{"compound": "3C-carborundum", "system": "+4.5% uniaxial strain along [111], other dimensions held", "method": "DFT-PBEsol", "⟨d_NN⟩ [Å]": 1.901, "shortest Si–neighbor distance in the first coordination shell [Å]": 1.901, "largest Si–ligand distance in the first coordination shell [Å]": 1.956}
{"compound": "RbO3Br", "space_group": "R3m", "system": "-0.5% biaxial strain in the (0001) plane", "method": "DFT-r2SCAN", "remark": "doubtful", "⟨d_NN⟩ [Å]": 1.948}
{"compound": "MoB2", "space_group": "P6/mmm", "system": "on the lattice of VB2", "method": "DFT-PBEsol", "⟨d_NN⟩ [Å]": 1.907, "⟨d⟩ from the Mo site to its 12 NNs [Å]": 2.279}
{"compound": "CuWAl6", "space_group": "P4/mmm", "system": "on the lattice of TiWAl6", "method": "DFT-PBEsol", "⟨d_NN⟩ [Å]": 2.681, "⟨d⟩ from the Cu site to its 12 NNs [Å]": 2.773}
{"compound": "elemental sodium", "space_group": "Im-3m", "system": "+3.38% shear strain between [110] and [001]", "method": "DFT-PBEsol", "remark": "doubtful", "⟨d_NN⟩ [Å]": 3.556, "shortest Na–neighbor distance in the first coordination shell [Å]": 3.556, "largest Na–ligand distance in the first coordination shell [Å]": 3.671}
{"compound": "ZrAg2Zn", "space_group": "Fm-3m", "system": "on the lattice of ZrCu2Zn", "method": "DFT-PBEsol", "⟨d_NN⟩ [Å]": 2.654, "⟨d⟩ from the Ag site to its 8 NNs [Å]": 2.654}